PBE+U gives As6 Co1 O18 Sn1 (P1) an E_form of -1.61 eV atom⁻¹.

revTPSS gives Re1 S1 Se1 (P-3m1) (remark: doubtful: it includes the strain energy of another functional's geometry) an E_form of -0.15 eV atom⁻¹.

When Al2O3 (α, R-3c) is measured, the formation enthalpy is -1669.8 kJ/mol (298 K). r2SCAN gives Al2O3 (R-3) (remark: doubtful: it includes the strain energy of another functional's geometry) an E_form of -3.29 eV atom⁻¹.

PBEsol gives In5P2Sb3 (R3m) an E_form of -0.08 eV atom⁻¹.

MS2 predicts that In1 Li2 Tl1 (F-43m) (remark: doubtful: it includes the strain energy of another functional's geometry) has an E_form of -0.26 eV atom⁻¹.

PET-OMat-S (machine-learned potential) gives Co3 Ge1 Si2 Ti3 (P-6) an E_form of -0.73 eV atom⁻¹.

RPBE gives Al2 Co2 Ti1 W1 (Imm2) (remark: doubtful: it includes the strain energy of another functional's geometry) an E_form of -0.28 eV atom⁻¹.

RPBE gives S1 Se1 Sn1 (R3m) (remark: doubtful: it includes the strain energy of another functional's geometry) an E_form of 0.04 eV atom⁻¹.